Relaxed structures from a DFT study of these cases:
- interstitial O in PtAl2 (Fm-3m)
- interstitial O next to a vacancy of Al in PtAl2 (Fm-3m)
- off-center O on Pt's site in PtAl2 (Fm-3m)
- O at a vacancy of Pt near Pt on Al's site in PtAl2 (Fm-3m)

They can include metastable forms and reference structures, such as a clean host or a free molecule. Learned potentials proposed many of the starting structures, and made any amorphous part.

A periodic cell (Al128OPt64), relaxed in r2SCAN:
193
Lattice="0 11.8118 11.8118 11.8118 0 11.8118 11.8118 11.8118 0" pbc="T T T"
O 1.353 1.353 0
Pt 3.123 3.123 0
Pt 5.934 5.934 0
Pt 8.786 8.786 0
Pt 11.611 11.611 0
Al 4.489 4.489 1.523
Al 7.365 7.365 1.535
Al 10.254 10.254 1.483
Al 1.632 1.632 1.686
Pt 2.958 0.001 2.958
Pt 0.001 2.958 2.958
Pt 5.931 2.964 2.977
Pt 2.964 5.931 2.977
Pt 8.864 5.897 2.974
Pt 11.796 8.846 2.961
Pt 5.897 8.864 2.974
Pt 8.846 11.796 2.961
Al 4.433 1.481 4.435
Al 1.481 4.433 4.435
Al 4.437 4.437 4.449
Al 7.38 7.38 4.448
Al 10.325 7.38 4.443
Al 7.38 10.325 4.443
Al 10.332 10.332 4.441
Al 13.287 10.336 4.428
Al 10.336 13.287 4.428
Al 7.386 4.442 4.453
Al 4.442 7.386 4.453
Al 13.283 13.283 4.485
Pt 5.909 0.001 5.91
Pt 2.958 2.958 5.915
Pt 8.859 2.952 5.906
Pt 0.001 5.909 5.91
Pt 5.91 5.91 5.931
Pt 11.813 5.909 5.902
Pt 2.952 8.859 5.906
Pt 8.857 8.857 5.919
Pt 14.764 8.859 5.906
Pt 5.909 11.813 5.902
Pt 11.806 11.806 5.911
Pt 8.859 14.764 5.906
Al 7.384 1.479 7.386
Al 4.431 4.431 7.393
Al 7.388 4.425 7.395
Al 10.333 4.433 7.382
Al 1.479 7.384 7.386
Al 4.425 7.388 7.395
Al 7.385 7.385 7.397
Al 10.337 7.379 7.391
Al 13.281 7.391 7.377
Al 4.433 10.333 7.382
Al 7.379 10.337 7.391
Al 10.333 10.333 7.388
Al 13.287 10.336 7.384
Al 16.232 10.344 7.377
Al 7.391 13.281 7.377
Al 10.336 13.287 7.384
Al 13.288 13.288 7.389
Al 16.244 13.289 7.388
Al 10.344 16.232 7.377
Al 13.289 16.244 7.388
Pt 11.812 2.958 8.854
Pt 8.861 5.905 8.87
Pt 5.905 8.861 8.87
Pt 11.811 8.862 8.862
Pt 2.958 11.812 8.854
Pt 8.862 11.811 8.862
Pt 14.762 11.814 8.861
Pt 11.814 14.762 8.861
Pt 17.718 14.764 8.866
Pt 14.764 17.718 8.866
Al 10.302 1.468 10.303
Al 7.388 4.422 10.344
Al 10.35 4.422 10.34
Al 13.305 4.487 10.316
Al 4.422 7.388 10.344
Al 7.382 7.382 10.344
Al 10.339 7.384 10.339
Al 13.294 7.393 10.333
Al 16.243 7.396 10.332
Al 1.468 10.302 10.303
Al 4.422 10.35 10.34
Al 7.384 10.339 10.339
Al 10.338 10.338 10.339
Al 13.289 10.337 10.338
Al 16.239 10.338 10.331
Al 19.174 10.324 10.334
Al 4.487 13.305 10.316
Al 7.393 13.294 10.333
Al 10.337 13.289 10.338
Al 13.288 13.288 10.337
Al 16.241 13.288 10.338
Al 19.188 13.282 10.338
Al 7.396 16.243 10.332
Al 10.338 16.239 10.331
Al 13.288 16.241 10.338
Al 16.239 16.239 10.34
Al 10.324 19.174 10.334
Al 13.282 19.188 10.338
Pt 8.874 2.942 11.812
Pt 11.817 5.913 11.812
Pt 2.942 8.874 11.812
Pt 8.862 8.862 11.812
Pt 14.771 8.862 11.812
Pt 5.913 11.817 11.812
Pt 11.814 11.814 11.812
Pt 17.716 11.808 11.812
Pt 8.862 14.771 11.812
Pt 14.761 14.761 11.812
Pt 11.808 17.716 11.812
Pt 17.715 17.715 11.812
Al 10.35 4.422 13.283
Al 13.305 4.487 13.307
Al 7.382 7.382 13.28
Al 10.339 7.384 13.285
Al 13.294 7.393 13.291
Al 16.243 7.396 13.292
Al 4.422 10.35 13.283
Al 7.384 10.339 13.285
Al 10.338 10.338 13.285
Al 13.289 10.337 13.286
Al 16.239 10.338 13.293
Al 19.174 10.324 13.29
Al 4.487 13.305 13.307
Al 7.393 13.294 13.291
Al 10.337 13.289 13.286
Al 13.288 13.288 13.287
Al 16.241 13.288 13.285
Al 19.188 13.282 13.286
Al 22.114 13.279 13.32
Al 7.396 16.243 13.292
Al 10.338 16.239 13.293
Al 13.288 16.241 13.285
Al 16.239 16.239 13.283
Al 19.2 16.234 13.28
Al 10.324 19.174 13.29
Al 13.282 19.188 13.286
Al 16.234 19.2 13.28
Al 13.279 22.114 13.32
Pt 8.861 5.905 14.753
Pt 5.905 8.861 14.753
Pt 11.811 8.862 14.761
Pt 8.862 11.811 14.761
Pt 14.762 11.814 14.762
Pt 11.814 14.762 14.762
Pt 17.718 14.764 14.757
Pt 14.764 17.718 14.757
Al 10.337 7.379 16.233
Al 13.281 7.391 16.246
Al 7.379 10.337 16.233
Al 10.333 10.333 16.235
Al 13.287 10.336 16.24
Al 16.232 10.344 16.247
Al 7.391 13.281 16.246
Al 10.336 13.287 16.24
Al 13.288 13.288 16.235
Al 16.244 13.289 16.236
Al 19.195 13.291 16.238
Al 10.344 16.232 16.247
Al 13.289 16.244 16.236
Al 16.242 16.242 16.23
Al 19.2 16.237 16.228
Al 22.145 16.245 16.242
Al 13.291 19.195 16.238
Al 16.237 19.2 16.228
Al 19.197 19.197 16.226
Al 16.245 22.145 16.242
Pt 8.857 8.857 17.704
Pt 11.806 11.806 17.712
Pt 14.769 14.769 17.709
Pt 17.722 17.722 17.692
Al 13.283 13.283 19.138
Al 10.332 10.332 19.183
Al 13.287 10.336 19.196
Al 10.336 13.287 19.196
Al 16.245 13.293 19.188
Al 13.293 16.245 19.188
Al 16.249 16.249 19.174
Al 19.197 16.254 19.17
Al 16.254 19.197 19.17
Al 19.192 19.192 19.175
Al 22.137 19.192 19.18
Al 19.192 22.137 19.18
Pt 17.743 14.775 20.647
Pt 14.775 17.743 20.647
Pt 20.676 17.709 20.65
Pt 17.709 20.676 20.65
Pt 23.607 20.657 20.662
Pt 20.657 23.607 20.662
Al 13.444 13.444 21.938
Al 16.301 16.301 22.101
Al 19.177 19.177 22.089
Al 22.066 22.066 22.141

A periodic cell (Al128OPt64), relaxed in r2SCAN:
193
Lattice="0 11.8118 11.8118 11.8118 0 11.8118 11.8118 11.8118 0" pbc="T T T"
Pt 8.855 8.855 0.001
Pt 11.807 11.806 0
O 2.953 1.598 1.355
Al 4.461 4.463 1.467
Al 7.379 7.381 1.479
Al 10.33 10.331 1.481
Al 1.267 1.322 1.631
Pt 2.953 5.891 2.942
Pt 5.911 2.953 2.958
Pt 8.859 5.905 2.952
Pt 11.788 8.834 2.964
Pt 8.85 11.807 2.958
Pt 11.807 14.764 2.958
Pt 14.765 11.643 3.122
Al 1.481 4.415 4.422
Al 4.425 4.415 4.422
Al 7.383 4.432 4.433
Al 4.421 7.376 4.422
Al 7.37 7.376 4.425
Al 10.312 7.379 4.442
Al 7.372 10.334 4.431
Al 10.316 10.328 4.437
Al 10.33 13.283 4.433
Al 4.449 1.46 4.487
Al 13.243 10.276 4.489
Al 13.269 13.271 4.487
Pt 8.862 2.952 5.909
Pt 0.012 5.904 5.905
Pt 5.894 5.904 5.905
Pt 11.791 5.901 5.897
Pt 14.765 8.831 5.934
Pt 8.834 8.855 5.91
Pt 11.788 11.801 5.931
Pt 8.855 14.764 5.909
Pt 14.765 14.76 5.913
Al 7.388 1.484 7.39
Al 4.426 4.426 7.384
Al 7.374 4.428 7.379
Al 10.321 4.44 7.38
Al 1.485 7.383 7.382
Al 4.421 7.383 7.382
Al 7.368 7.38 7.385
Al 10.317 7.384 7.38
Al 13.23 7.399 7.365
Al 4.421 10.342 7.388
Al 7.37 10.34 7.388
Al 10.312 10.323 7.386
Al 13.285 10.333 7.396
Al 16.244 10.333 7.396
Al 7.379 13.285 7.383
Al 10.33 13.296 7.39
Al 13.286 13.282 7.393
Al 16.244 13.282 7.393
Al 10.344 16.24 7.379
Al 13.292 16.238 7.384
Pt 11.803 2.969 8.846
Pt 14.765 5.978 8.787
Pt 8.859 0.001 8.859
Pt 8.845 5.908 8.857
Pt 0.012 8.859 8.861
Pt 5.894 8.859 8.861
Pt 11.791 8.868 8.864
Pt 2.953 11.823 8.874
Pt 8.859 11.813 8.859
Pt 14.765 11.806 8.862
Pt 11.815 14.765 8.862
Pt 17.714 14.765 8.862
Pt 8.872 17.72 8.857
Pt 14.765 17.715 8.862
Al 10.337 1.478 10.336
Al 7.376 4.432 10.333
Al 10.324 4.432 10.332
Al 13.282 4.51 10.255
Al 4.426 7.381 10.339
Al 7.374 7.386 10.337
Al 10.321 7.384 10.325
Al 13.287 7.402 10.324
Al 16.243 7.402 10.324
Al 1.481 10.342 10.35
Al 4.425 10.342 10.35
Al 7.383 10.332 10.333
Al 10.33 10.344 10.344
Al 13.284 10.337 10.338
Al 16.246 10.337 10.338
Al 19.2 10.344 10.344
Al 4.461 13.297 10.302
Al 7.381 13.289 10.336
Al 10.337 13.29 10.336
Al 13.29 13.288 10.337
Al 16.239 13.288 10.337
Al 19.192 13.29 10.336
Al 7.394 16.244 10.332
Al 10.341 16.243 10.333
Al 13.292 16.238 10.338
Al 16.238 16.238 10.338
Al 10.344 19.197 10.337
Al 13.292 19.192 10.339
Pt 14.765 3.153 11.611
Pt 8.853 2.959 11.806
Pt 11.803 5.919 11.796
Pt 8.862 8.855 11.813
Pt 14.765 8.861 11.808
Pt 5.911 11.806 11.812
Pt 11.814 11.814 11.814
Pt 17.715 11.814 11.814
Pt 8.865 14.771 11.806
Pt 14.765 14.762 11.814
Pt 11.815 17.714 11.811
Pt 17.714 17.714 11.811
Pt 14.765 20.664 11.817
Al 10.337 4.429 13.287
Al 13.256 4.463 13.279
Al 7.388 7.374 13.281
Al 10.338 7.381 13.291
Al 13.29 7.388 13.282
Al 16.239 7.388 13.282
Al 4.449 10.278 13.305
Al 7.388 10.331 13.293
Al 10.341 10.333 13.289
Al 13.291 10.336 13.288
Al 16.238 10.336 13.288
Al 19.189 10.333 13.289
Al 7.438 13.294 13.283
Al 10.342 13.289 13.288
Al 13.29 13.289 13.288
Al 16.24 13.289 13.288
Al 19.188 13.289 13.288
Al 22.091 13.294 13.283
Al 7.381 16.24 13.287
Al 10.337 16.24 13.287
Al 13.29 16.239 13.289
Al 16.239 16.239 13.289
Al 19.192 16.24 13.287
Al 10.33 19.186 13.281
Al 13.286 19.183 13.294
Al 16.244 19.183 13.294
Al 13.269 22.089 13.305
Al 4.639 13.134 13.443
Pt 8.859 5.905 14.764
Pt 11.819 8.858 14.764
Pt 17.71 8.858 14.764
Pt 8.868 11.807 14.769
Pt 14.765 11.816 14.761
Pt 11.814 14.763 14.762
Pt 17.715 14.763 14.762
Pt 14.765 17.715 14.771
Pt 17.742 20.645 14.776
Al 10.348 7.376 16.237
Al 13.297 7.376 16.234
Al 7.402 10.328 16.249
Al 10.346 10.334 16.243
Al 13.293 10.338 16.239
Al 16.236 10.338 16.239
Al 7.388 13.283 16.245
Al 10.341 13.287 16.244
Al 13.291 13.289 16.241
Al 16.238 13.289 16.241
Al 19.189 13.287 16.244
Al 10.33 16.232 16.232
Al 13.284 16.239 16.239
Al 16.246 16.239 16.239
Al 19.2 16.232 16.232
Al 22.146 16.243 16.245
Al 13.285 19.181 16.243
Al 16.244 19.181 16.243
Al 19.218 19.191 16.254
Al 16.287 22.087 16.301
Pt 8.884 8.855 17.722
Pt 14.765 8.862 17.715
Pt 11.819 11.813 17.718
Pt 17.71 11.813 17.718
Pt 14.765 14.768 17.716
Pt 17.738 17.713 17.709
Pt 17.742 23.613 17.743
Al 10.348 10.34 19.2
Al 13.297 10.342 19.2
Al 10.338 13.285 19.195
Al 13.29 13.294 19.188
Al 16.239 13.294 19.188
Al 13.287 16.252 19.175
Al 16.243 16.252 19.175
Al 19.208 16.251 19.192
Al 16.299 19.211 19.177
Al 19.213 19.196 19.192
Al 22.162 19.191 19.197
Al 19.218 22.134 19.197
Pt 17.726 14.781 20.657
Pt 17.738 20.679 20.676
Al 13.256 13.297 22.113
Al 16.248 16.322 22.067
Al 19.208 19.196 22.137
Al 22.146 22.144 22.145
Pt 17.726 17.731 23.608

A periodic cell (Al128OPt64), relaxed in r2SCAN:
193
Lattice="0 11.8118 11.8118 11.8118 0 11.8118 11.8118 11.8118 0" pbc="T T T"
Pt 8.857 8.86 0.002
Al 1.416 1.345 1.512
Al 7.37 7.365 1.458
Al 10.34 10.347 1.465
Al 4.642 4.57 1.642
Pt 2.982 2.945 2.816
Pt 2.948 5.865 2.93
Pt 11.802 8.856 2.948
Pt 5.916 2.936 2.992
Pt 8.866 5.913 2.953
Pt 14.77 11.81 2.981
Al 7.398 4.432 4.434
Al 4.414 7.373 4.413
Al 7.382 7.392 4.42
Al 10.322 7.399 4.433
Al 7.371 10.349 4.417
Al 10.327 10.345 4.418
Al 13.275 10.332 4.429
Al 10.36 13.348 4.382
Al 4.484 1.417 4.511
Al 1.444 4.477 4.477
Al 4.472 4.468 4.524
Al 13.25 13.256 4.487
Pt 2.955 2.947 5.881
Pt 5.925 5.928 5.926
Pt 11.797 5.914 5.892
Pt 2.957 8.857 5.9
Pt 8.844 8.882 5.901
Pt 14.759 8.867 5.899
Pt 11.779 11.826 5.903
Al 13.242 7.423 7.348
Al 7.396 1.478 7.393
Al 4.428 4.427 7.39
Al 7.391 4.428 7.387
Al 10.338 4.432 7.383
Al 1.481 7.382 7.379
Al 4.422 7.387 7.387
Al 7.395 7.397 7.386
Al 10.322 7.397 7.373
Al 4.424 10.339 7.385
Al 10.318 10.348 7.383
Al 13.271 10.349 7.374
Al 16.239 10.331 7.391
Al 7.369 10.356 7.388
Al 7.334 13.347 7.425
Al 10.318 13.305 7.384
Al 13.286 13.295 7.384
Al 16.242 13.288 7.389
Al 10.323 16.235 7.385
Al 13.294 16.234 7.38
Pt 14.748 5.975 8.779
Pt 5.904 2.954 8.856
Pt 8.863 5.912 8.859
Pt 5.909 8.853 8.857
Pt 11.793 8.873 8.857
Pt 17.726 8.856 8.868
Pt 2.949 11.819 8.869
Pt 8.841 11.835 8.855
Pt 14.76 11.812 8.851
Pt 11.817 14.769 8.858
Pt 8.848 17.706 8.864
Pt 14.763 17.71 8.858
Pt 11.806 20.655 8.859
Al 13.194 4.577 10.177
Al 10.309 1.486 10.331
Al 7.381 4.43 10.331
Al 10.315 4.42 10.335
Al 4.43 7.373 10.331
Al 7.38 7.385 10.338
Al 10.331 7.39 10.332
Al 13.281 7.425 10.33
Al 16.229 7.387 10.323
Al 1.482 10.286 10.337
Al 4.425 10.296 10.337
Al 7.371 10.348 10.34
Al 13.28 10.343 10.328
Al 16.241 10.338 10.333
Al 19.196 10.333 10.346
Al 10.319 10.352 10.33
Al 4.495 13.163 10.268
Al 7.385 13.308 10.342
Al 10.335 13.294 10.33
Al 13.29 13.29 10.331
Al 16.238 13.287 10.33
Al 19.19 13.287 10.333
Al 10.333 16.235 10.336
Al 13.291 16.235 10.333
Al 16.241 16.236 10.334
Al 10.326 19.188 10.339
Al 13.289 19.183 10.334
Al 7.378 16.238 10.35
O 14.466 3.989 11.36
Pt 11.797 5.906 11.807
Pt 8.856 8.865 11.808
Pt 14.76 8.874 11.81
Pt 0.025 11.828 11.804
Pt 5.889 11.819 11.816
Pt 11.81 11.816 11.809
Pt 17.717 11.815 11.813
Pt 8.862 14.76 11.816
Pt 14.767 14.759 11.814
Pt 20.661 14.765 11.813
Pt 11.815 17.709 11.809
Pt 17.719 17.713 11.811
Pt 14.767 20.655 11.82
Al 13.533 4.419 12.944
Al 10.352 4.429 13.275
Al 7.389 7.379 13.286
Al 10.327 7.39 13.294
Al 13.29 7.367 13.283
Al 16.216 7.404 13.274
Al 4.423 10.304 13.303
Al 7.382 10.336 13.287
Al 10.341 10.329 13.285
Al 13.286 10.334 13.287
Al 16.242 10.338 13.288
Al 19.199 10.337 13.294
Al 7.409 13.286 13.305
Al 10.336 13.285 13.29
Al 13.289 13.286 13.286
Al 16.241 13.288 13.287
Al 19.193 13.291 13.289
Al 22.144 13.311 13.281
Al 7.426 16.23 13.295
Al 10.338 16.241 13.288
Al 13.291 16.238 13.287
Al 16.239 16.24 13.287
Al 19.198 16.24 13.288
Al 10.333 19.194 13.279
Al 13.283 19.188 13.291
Al 16.247 19.187 13.293
Al 13.298 22.118 13.297
Al 4.539 13.177 13.352
Pt 11.903 2.997 14.681
Pt 11.821 8.847 14.76
Pt 17.71 8.849 14.752
Pt 8.874 11.799 14.768
Pt 14.766 11.813 14.763
Pt 20.68 11.833 14.761
Pt 11.814 14.764 14.761
Pt 17.713 14.767 14.758
Pt 14.765 17.715 14.768
Pt 20.677 17.707 14.764
Pt 17.727 20.66 14.766
Al 10.336 7.381 16.237
Al 13.304 7.376 16.23
Al 7.396 10.319 16.241
Al 10.341 10.318 16.242
Al 13.296 10.325 16.237
Al 16.251 10.334 16.243
Al 10.338 13.284 16.243
Al 13.287 13.285 16.231
Al 16.244 13.289 16.232
Al 19.198 13.294 16.244
Al 10.33 16.237 16.236
Al 13.282 16.244 16.232
Al 16.246 16.241 16.237
Al 19.199 16.234 16.238
Al 22.163 16.219 16.214
Al 13.284 19.202 16.229
Al 16.245 19.195 16.239
Al 19.204 19.188 16.244
Al 16.254 22.133 16.246
Al 7.407 13.273 16.252
Pt 11.815 11.802 17.709
Pt 17.717 11.833 17.726
Pt 8.867 14.762 17.721
Pt 14.766 14.767 17.697
Pt 20.665 14.77 17.715
Pt 17.727 17.708 17.716
Pt 23.608 17.72 17.726
Pt 20.679 20.661 17.724
Pt 17.748 23.598 17.746
Al 10.343 10.334 19.198
Al 13.294 10.329 19.198
Al 10.344 13.283 19.199
Al 13.29 13.294 19.158
Al 16.226 13.307 19.182
Al 13.286 16.244 19.15
Al 19.159 16.214 19.225
Al 16.217 16.258 19.196
Al 16.276 19.226 19.164
Al 19.197 19.186 19.198
Al 22.138 19.186 19.202
Al 19.211 22.126 19.206
Pt 11.831 14.771 20.675
Pt 20.671 23.614 20.676
Pt 17.595 14.814 20.773
Al 13.163 13.157 22.009
Al 16.035 16.279 22.249
Al 19.18 19.181 22.164
Al 22.159 22.15 22.159
Pt 17.676 17.677 23.608

A periodic cell (Al128OPt64), relaxed in r2SCAN:
193
Lattice="0 11.8118 11.8118 11.8118 0 11.8118 11.8118 11.8118 0" pbc="T T T"
Al 7.332 7.338 1.408
Al 10.379 10.386 1.408
Al 1.389 1.38 1.566
Al 4.526 4.517 1.566
Pt 2.955 2.95 2.786
Pt 5.903 2.949 2.989
Pt 2.953 5.897 2.985
Pt 14.769 11.815 2.989
Pt 11.821 14.764 2.985
Al 7.391 4.442 4.425
Al 4.434 7.395 4.427
Al 7.383 7.389 4.409
Al 10.326 7.391 4.411
Al 7.374 10.343 4.415
Al 10.329 10.335 4.409
Al 13.275 10.326 4.425
Al 10.322 13.284 4.427
Al 4.478 1.427 4.514
Al 1.431 4.475 4.52
Al 4.477 4.475 4.513
Al 13.242 13.24 4.513
Pt 2.955 2.951 5.882
Pt 5.926 5.932 5.929
Pt 11.802 5.915 5.891
Pt 2.958 8.863 5.904
Pt 8.85 8.868 5.891
Pt 11.786 11.792 5.929
Pt 8.854 14.76 5.904
Al 7.393 1.479 7.391
Al 4.429 4.43 7.39
Al 7.386 4.43 7.388
Al 10.316 4.453 7.36
Al 1.481 7.398 7.394
Al 4.424 7.391 7.391
Al 7.398 7.397 7.386
Al 10.328 7.389 7.371
Al 13.265 7.401 7.36
Al 4.42 10.342 7.398
Al 7.376 10.342 7.383
Al 10.321 10.32 7.386
Al 13.287 10.332 7.388
Al 16.239 10.325 7.391
Al 7.375 13.298 7.398
Al 10.327 13.294 7.391
Al 13.287 13.288 7.39
Al 16.242 13.288 7.392
Al 10.32 16.236 7.394
Al 13.29 16.239 7.392
Pt 11.777 2.967 8.825
Pt 14.751 5.941 8.825
Pt 5.907 2.954 8.857
Pt 8.861 5.914 8.862
Pt 5.914 8.854 8.861
Pt 11.803 8.856 8.862
Pt 17.722 8.853 8.872
Pt 8.864 11.804 8.861
Pt 14.764 11.811 8.857
Pt 20.677 11.807 8.872
Pt 11.816 14.766 8.86
Pt 8.852 17.72 8.873
Pt 14.763 17.713 8.86
Pt 11.809 20.678 8.873
Al 13.222 4.496 10.216
Al 4.619 13.098 10.174
Al 10.342 1.503 10.321
Al 7.381 4.43 10.335
Al 10.317 4.427 10.34
Al 4.428 7.376 10.335
Al 7.385 7.383 10.344
Al 13.29 7.4 10.34
Al 16.215 7.376 10.321
Al 1.495 10.335 10.33
Al 4.424 10.287 10.342
Al 7.377 10.34 10.349
Al 10.334 10.332 10.344
Al 13.288 10.337 10.335
Al 16.239 10.334 10.336
Al 19.195 10.334 10.343
Al 7.431 13.293 10.342
Al 10.342 13.29 10.335
Al 13.292 13.289 10.335
Al 16.238 13.291 10.332
Al 19.195 13.29 10.336
Al 7.383 16.222 10.33
Al 10.334 16.237 10.337
Al 13.292 16.237 10.336
Al 16.24 16.237 10.335
Al 10.332 19.198 10.342
Al 13.292 19.195 10.337
Al 10.349 7.369 10.351
Pt 11.85 5.867 11.802
Pt 8.863 8.854 11.815
Pt 14.765 8.866 11.817
Pt 5.895 11.823 11.821
Pt 11.816 11.816 11.812
Pt 17.711 11.818 11.807
Pt 8.863 14.766 11.821
Pt 14.767 14.763 11.819
Pt 20.663 14.765 11.817
Pt 11.818 17.711 11.807
Pt 17.714 17.714 11.812
Pt 14.764 20.666 11.821
Al 10.316 4.422 13.295
Al 7.388 7.38 13.286
Al 10.35 7.367 13.28
Al 13.296 7.402 13.295
Al 16.224 7.384 13.279
Al 4.426 10.309 13.305
Al 7.385 10.333 13.288
Al 10.338 10.329 13.286
Al 13.287 10.337 13.29
Al 16.244 10.337 13.285
Al 19.198 10.331 13.273
Al 7.409 13.292 13.305
Al 10.337 13.286 13.29
Al 13.288 13.29 13.291
Al 16.241 13.288 13.288
Al 19.192 13.286 13.285
Al 22.146 13.306 13.279
Al 7.382 16.228 13.279
Al 10.334 16.247 13.284
Al 13.289 16.241 13.287
Al 16.24 16.241 13.291
Al 19.192 16.242 13.29
Al 10.328 19.202 13.269
Al 13.282 19.195 13.284
Al 16.243 19.192 13.29
Al 13.301 22.147 13.279
Al 13.16 4.558 13.398
Al 4.551 13.167 13.373
Pt 17.722 8.849 14.736
Pt 20.68 11.807 14.736
Pt 8.844 17.73 14.733
Pt 11.799 20.686 14.733
Pt 11.812 8.861 14.766
Pt 8.871 11.803 14.768
Pt 14.767 11.811 14.763
Pt 11.809 14.769 14.763
Pt 17.718 14.763 14.763
Pt 14.761 17.721 14.763
Pt 20.668 17.717 14.766
Pt 17.727 20.659 14.768
Al 10.331 7.386 16.238
Al 13.287 7.391 16.249
Al 7.394 10.324 16.243
Al 13.293 10.333 16.243
Al 16.254 10.328 16.235
Al 7.396 13.278 16.246
Al 10.336 13.288 16.24
Al 13.285 13.287 16.235
Al 16.243 13.286 16.233
Al 19.201 13.276 16.235
Al 13.28 16.25 16.231
Al 16.243 16.244 16.235
Al 19.197 16.236 16.243
Al 22.138 16.242 16.249
Al 10.32 16.256 16.222
Al 13.273 19.21 16.222
Al 16.241 19.194 16.24
Al 16.251 22.133 16.246
Al 10.337 10.329 16.252
Al 19.2 19.192 16.252
Pt 11.816 11.81 17.72
Pt 17.711 11.818 17.727
Pt 8.857 14.77 17.708
Pt 14.76 14.77 17.694
Pt 17.719 17.713 17.72
Pt 14.759 20.672 17.708
Pt 20.674 20.667 17.729
Pt 17.742 23.599 17.746
Pt 23.601 17.74 17.75
Al 10.342 10.337 19.201
Al 13.299 10.343 19.203
Al 10.32 13.274 19.178
Al 13.282 13.299 19.188
Al 16.221 13.309 19.158
Al 13.283 16.246 19.155
Al 16.231 16.248 19.188
Al 19.187 16.231 19.203
Al 16.255 19.21 19.178
Al 19.192 19.187 19.201
Al 22.136 19.205 19.216
Al 19.208 22.133 19.212
Pt 14.759 11.843 20.696
Pt 17.686 14.771 20.696
Al 13.458 13.506 22.111
Al 16.023 16.071 22.111
Al 19.157 19.16 22.176
Al 22.182 22.184 22.176
O 14.477 15.053 22.581
Pt 11.926 11.935 23.556
Pt 17.595 17.603 23.556
Pt 20.669 20.673 23.615
